Crystal & Symmetry & System & Functional & Remark & Result \\
\hline
Be2SnSiSb3As & P1 & - & HSE06 & - & volume 24.6 Å3/atom \\
monoclinic CsAlTe$_{3}$ & P2$_{1}$/c, monoclinic & rubidium atom occupying a cesium lattice site, substituted fraction x = 1/8 & PBEsol & - & calculated max. energy gap near E$_{F}$ 1.223 eV; calculated HOMO-LUMO energy gap ΔE$_{HL}$ 1.223 eV \\
Ag4Cd2Ge2SeSTe6 & Pm & - & PBEsol & - & E$_{mix}$ (ref. Ag$_{2}$CdGeSeTe$_{3}$ and Ag$_{2}$CdGeSTe$_{3}$, both Ama2) -0.577 meV/atom \\
Cu2HgSnS2Se2 & C2 & Br substituting for S, 1 in 8 & r2SCAN+D3(BJ) & - & substitution energy 0.59 eV \\
Hf4SSe6Te & Cm & - & r2SCAN+D3(BJ) & - & enthalpy of formation -1.52 eV atom⁻¹ \\
Ti3AuN & Pm-3m & neutral N vacancy, 35-atom cell & PBEsol & - & DOS within ~0.4 eV of E$_{F}$ 0.966 states/eV per atom; total spin magnetic moment of the cell 0.000 μB; highest spin moment of any atom 0.000 μB \\
monoclinic SrAu$_{3}$Sn$_{2}$ & C2/m, monoclinic & - & HISS & - & calculated bandgap energy 0.00 eV \\
RhCo2Pt & I-4m2 & - & HSE06 & doubtful: it includes the strain energy of another functional's geometry & enthalpy of formation -0.27 eV atom⁻¹ \\
monoclinic titanium dibromide (TiBr$_{2}$) & C2/m, monoclinic & neutral native titanium interstitial, titanium-rich, 36 atoms/cell & r2SCAN & doubtful: it includes the strain energy of another functional's geometry & ΔE$_{f}$ 1.40 eV \\
trigonal PtAs & P-3m1, trigonal & neutral platinum vacancy, simulation box of 36 atoms & r2SCAN+SOC & - & DOS within ~0.4 eV of E$_{F}$ 0.402 states/eV per atom \\
monoclinic Ba$_{2}$Zr$_{3}$O$_{8}$ & C2/m, monoclinic & - & MACE-MPA-0 (machine-learned potential) & - & volume 17.2 Å3/atom \\
Ba2Zn2PSbO & P1 & - & PBEsol & doubtful: it relaxed to a cell whose proportions differ from the given one's by over 8% & electron band mass 0.23 m0 \\
tetragonal Ni$_{9}$InSn$_{2}$ & P4/mmm, tetragonal & neutral indium vacancy, simulation box of 48 atoms & r2SCAN & - & avg. 1NN radial relaxation around the defect (+ outward, − inward) -0.117 angstrom; largest atomic shift in the host crystal 0.123 angstrom \\
monoclinic K$_{2}$CdSbH & P2$_{1}$/m, monoclinic & (1 0 0) facet, film 21.2 angstroms in thickness & PBEsol & - & electron affinity χ 1.20 eV \\
CsNaHgTe2 & C2/m & neutral Cs vacancy, 30-atom cell, from the pure elements & PBEsol & - & ΔE$_{f}$ 3.29 eV \\
orthorhombic Hf$_{2}$TiNi$_{4}$Ge$_{4}$ & Immm, orthorhombic & - & r2SCAN & - & DOS within ~0.4 eV of E$_{F}$ 0.408 states/eV per atom \\